First-principles data

According to rev-vdW-DF2, MoCp2Cl2 adsorbed on Mo(110) precovered with 9.1 CO per nm² (supercell area of 1.75 nm²) (remark: this method missed its lab check on clean surfaces; an adsorbed state may be short-lived; it may split as it lands; it binds differently on the clean surface) has a change in adsorbate binding energy from the clean surface (positive = weakened, negative = strengthened) of 1.17 eV.

At the optB88-vdW//rev-vdW-DF2 level, COOH(ads) on Ir(211) with an initial acetylacetonate coverage of 1.6 per nm² (1.82 nm² cell, acac: acetylacetonate) (remark: the same calculation in rev-vdW-DF2 missed its lab check on clean surfaces; the layer has a lower arrangement that the search missed; the search may have missed a lower arrangement of the layer; the clean surface's cell may differ in width) shows a change in adsorbate binding energy from the clean surface (positive = weakened, negative = strengthened) of -0.11 eV.

At the r2SCAN+rVV10//rev-vdW-DF2 level, adsorbed CH3CH2I on Ru(0001) bearing 1.3 preadsorbed 1,1,1,5,5,5-hexafluoroacetylacetonate (hfac) groups per nm² (1.59 nm² cell, hfac: hexafluoroacetylacetonate) (remark: the same calculation in rev-vdW-DF2 missed its lab check on clean surfaces; the clean surface's cell may differ in width) shows a change in adsorbate binding energy from the clean surface (positive = weakened, negative = strengthened) of -0.27 eV.